1. Cl at the fcc Cu Σ19(331)[1-10] symmetric tilt grain boundary, solute coverage of one atom per 1.11 nm²: r²SCAN (remark: not checked against measurements) E_seg^FS (substitutional site in bulk Cu → as-cleaved surface site, negative = bound) -3.80 eV
2. Ru at the Cu(111)/TaN(0001) coincidence interface with N-terminated WC-type TaN, one impurity atom per 0.66 nm², near-coincidence match of 4:3 surface cells, in-plane rotation 30°, misfit accommodated by straining TaN -0.6% and -0.6%: r²SCAN (remark: not checked against measurements; an idealized interface, with no sites tried inside the TaN; the fracture surfaces are metastable) fracture-surface segregation energy of a solute in Cu, from a bulk substitutional site to the Cu fracture surface, negative if bound 0.15 eV
3. Zr at the coincidence interface of Cu(111) with bcc Ta(110), one solute per 0.78 nm² of interface, lattice-matched at 14:10 surface cells with a 10.2° twist, mismatch strain of 3.1% and -2.7% taken up by Ta: r²SCAN (remark: not checked against measurements; an idealized interface, with no sites tried inside the Ta; the conductor would break within itself first) surface segregation energy of the solute at the Ta fracture surface relative to a substitutional site in bulk Cu (negative = favorable) 0.12 eV
4. Ta segregated to the coincidence interface between Cu(111) and Ru(0001), one solute per 0.72 nm² of interface, lattice-matched at 13:12 surface cells with a 16.1° twist, mismatch strain of -2.7% and -2.7% taken up by Ru: r²SCAN (remark: not checked against measurements; an idealized interface, with no sites tried inside the Ru; the conductor would break within itself first) fracture-surface segregation energy of a solute in Cu, from a bulk substitutional site to the Cu fracture surface, negative if bound -0.28 eV
5. Zr at the coincidence interface of Cu(111) with Ta-terminated trigonal Ta2N(0001), one solute atom per 0.72 nm², matched at 13:9 surface cells, rotated by 13.9°, Ta2N strained by -1.2% and -1.2%: r²SCAN (remark: not checked against measurements; an idealized interface, with no sites tried inside the Ta2N; the conductor would break within itself first) fracture-surface segregation energy of a solute in Cu, from a bulk substitutional site to the Cu fracture surface, negative if bound -0.35 eV
6. Mo segregant at the coincidence interface between Cu(111) and β-Si3N4(0001), one impurity atom per 0.50 nm², near-coincidence match of 9:1 surface cells, in-plane rotation 0°, misfit accommodated by straining Si3N4 -0.3% and -0.3%: r²SCAN (remark: not checked against measurements; an idealized interface, with no sites tried inside the Si3N4; the conductor would break within itself first; the fracture surfaces are metastable) fracture-surface segregation energy of a solute in Cu, from a bulk substitutional site to the Cu fracture surface, negative if bound 0.05 eV